Calculated properties

Within HSE, AlB2-type TiB2 in P6/mmm, No. 191 (r2SCAN lattice parameters and atomic positions) is found to have a ballistic conductance per unit area across the (0001) plane of 0.303 ×10¹⁵ S/m², a ballistic conductance per unit area across the (10-10) plane of 0.357 ×10¹⁵ S/m², a ballistic conductance per unit area across the (11-20) plane of 0.358 ×10¹⁵ S/m² and a ballistic conductance per unit area across the (10-11) plane of 0.341 ×10¹⁵ S/m².

Pd2SrAs2 in I4/mmm, No. 139 (r2SCAN lattice parameters and atomic positions) was studied in LAK, where its ballistic conductance per unit area across the (001) plane equals 0.583 ×10¹⁵ S/m², its ballistic conductance per unit area across the (100) plane equals 0.461 ×10¹⁵ S/m², its ballistic conductance per unit area across the (110) plane equals 0.460 ×10¹⁵ S/m², its ballistic conductance per unit area across the (101) plane equals 0.479 ×10¹⁵ S/m² and its ballistic conductance per unit area across the (111) plane equals 0.469 ×10¹⁵ S/m².

OsLa3 in Pnma, No. 62 (relaxed using the r2SCAN functional, c the shortest axis and b the longest) was studied in r2SCAN with spin–orbit coupling, where its ballistic conductance per unit area across the (111) plane equals 0.159 ×10¹⁵ S/m².

Within r²SCAN, Pt8In2As in P4/mmm (r2SCAN structure) is found to have a ballistic conductance per unit area across the (001) plane of 0.315 ×10¹⁵ S/m², a ballistic conductance per unit area across the (100) plane of 0.354 ×10¹⁵ S/m², a ballistic conductance per unit area across the (110) plane of 0.363 ×10¹⁵ S/m², a ballistic conductance per unit area across the (101) plane of 0.354 ×10¹⁵ S/m² and a ballistic conductance per unit area across the (111) plane of 0.362 ×10¹⁵ S/m².

Sn7Ir3 in Im-3m, No. 229 (r2SCAN lattice parameters and atomic positions) was studied in r²SCAN, where its ballistic conductance per unit area across the (001) plane equals 0.0520 ×10¹⁵ S/m², its ballistic conductance per unit area across the (110) plane equals 0.0501 ×10¹⁵ S/m² and its ballistic conductance per unit area across the (111) plane equals 0.0504 ×10¹⁵ S/m².

L12 TaIr3 in Pm-3m was studied in LAK (remark: not checked against measurements), where its ballistic conductance per unit area across the (001) plane equals 0.529 ×10¹⁵ S/m², its ballistic conductance per unit area across the (110) plane equals 0.502 ×10¹⁵ S/m², its ballistic conductance per unit area across the (111) plane equals 0.512 ×10¹⁵ S/m² and its ⟨G/A⟩ in the ballistic limit, averaged over all plane normals equals 0.514 ×10¹⁵ S/m².

Within GGA-PBEsol, Au7Rb3 in Cmmm, No. 65 (after r2SCAN structural relaxation, unit cell with a < c < b) is found to have a ballistic conductance per unit area across the (111) plane of 0.231 ×10¹⁵ S/m².

Within HSE, Heusler Cu2TiIn in Fm-3m (r2SCAN structure) is found to have a ballistic conductance per unit area across the (001) plane of 0.562 ×10¹⁵ S/m², a ballistic conductance per unit area across the (110) plane of 0.596 ×10¹⁵ S/m² and a ballistic conductance per unit area across the (111) plane of 0.636 ×10¹⁵ S/m².